Simulation summary

According to r2SCAN, Pt17Ge9 (Cm) has a magnetic moment of 0.00 μB per atom.
At the r2SCAN+rVV10 level, WOTe7Cl5 (Pcca) shows a volume of 29.5 Å³ per atom.
According to the study of a defect (r2SCAN+rVV10, against HSE06's band edges), interstitial H in MgBe12C5N2 (R-3m) has a defect's formation energy in mid-gap, under the growth that favours it of 3.16 eV.
At the an optimally tuned hybrid with spin-orbit coupling level, CsScTe2 (I4/mcm, No. 140) shows a calculated band gap of 3.08 eV.
At the HSE06 level, MgInAlP2Se (Pc, No. 7) shows a calculated band gap of 2.64 eV.
At the r2SCAN level, the Pt3Ga2Si4(103) surface (I4/mmm, No. 139) shows a work function of 4.79 eV.
According to r2SCAN+rVV10, RbHfON (P4/nmm) (face: (0 0 1)) has a mean surface energy of the equilibrium shape of 0.63 J/m², a share of the equilibrium shape on its main form of face of 62 %, a flatness of the equilibrium shape of 3.31, an elongation of the equilibrium shape of 1, a sphericity of the equilibrium shape of 0.70 and a formation energy of a 5 nm particle of -2.114 eV per atom.
According to r2SCAN, Sr3Y2Mo3O6N6 (I4132) (no spin) has a volume of 15.3 Å³ per atom.
At the r2SCAN level, NiW4S8 (P6_3mc, No. 186) shows a volume of 17.3 Å³ per atom.
At the r2SCAN level, ThCuAsO (P4/nmm, No. 129) shows a volume of 16.6 Å³ per atom.
At the r2SCAN level, Be3TaN3 (P6_3/mmc, No. 194) shows a formation energy of -1.10 eV per atom.
At the r2SCAN level, NiCu2Au5 (P4/mmm, No. 123) shows a magnetic moment of 0.00 μB per atom.
According to r2SCAN, Ca3B2P4 (C2/c, No. 15) has a formation energy of -0.76 eV per atom.
At the HSE06 level, Th5N6F2 (R-3m, No. 166) shows a calculated band gap of 2.74 eV.
At the HSE06 level, CsAlS4 (P4/ncc, No. 130) shows a calculated band gap of 3.07 eV.
At the r2SCAN level, the (10-1) surface of Zn7Mo16TcO56 (P1) shows a surface energy of 0.28 J/m².
At the r2SCAN level, Sc7GaN7 (P3m1, No. 156) (remark: the magnetic order is undecided) shows a magnetic moment of 0.02 μB per atom.
At the r2SCAN+rVV10, with faces that a learned potential relaxed and DFT didn't level, KLaHf2Au4Ga4 (P-6m2) shows a formation energy of a 5 nm particle, from slabs that a learned potential relaxed and DFT didn't of -0.402 eV per atom.
According to r2SCAN, Pt3Cd8 (I4/mmm, No. 139) (no spin) has a density of 9.93 g/cm³, a cohesive energy of 2.58 eV/atom and a states at Fermi level of 0.412 per eV per atom.
According to HSEsol, ZnBeSe2 (Pmc2_1, No. 26) has a magnetic moment of 0.00 μB per atom.
According to r2SCAN, the Ti3IrO(010) surface (Pnma, No. 62) has a work function of 3.50 eV.
At the r2SCAN+rVV10 level, the InGa3Se5(0001) surface (P3m1, No. 156) shows a surface energy of 0.15 J/m².
According to r2SCAN, CaRh4As2 (P4_2/mnm, No. 136) has a formation energy of -0.69 eV per atom.
At the r2SCAN level, Li6Zn2P (P-3m1, No. 164) shows a calculated band gap of 0.00 eV.
According to r2SCAN+rVV10, NaHg2InS4 (I-42m, No. 121) has a volume of 25.9 Å³ per atom.
According to r2SCAN, the Ba7Ta6O21(0001) surface (P6_3/mmc, No. 194) has an adsorption energy of whole H2 in r2SCAN of -0.11 eV.
At the GW (G₀W₀@r2SCAN) level, Au4PaSb3P8F48 (P-1, No. 2) (start: r²SCAN) shows a calculated band gap of 7.74 eV.
According to r2SCAN, CaSc2S4 (Pnma, No. 62) has a bulk modulus of 77 GPa.
At the r2SCAN+rVV10 level, CuNiZrTe2 (P3m1, No. 156) shows a bulk modulus of 82 GPa.
At the r2SCAN level, Ag4ScSn3Te8 (R-3m, No. 166) shows a bulk modulus of 55 GPa.
At the r2SCAN level, half-Heusler TiFeSb shows a largest atomic moment of 2.04 μB, a magnetisation of 0.21 T and a size of the spin polarisation at Fermi level of 84 %.
At the r2SCAN level, the Li5Si2(0001) surface (R-3m, No. 166) shows an adsorption energy of whole NH3 in r2SCAN of -0.68 eV.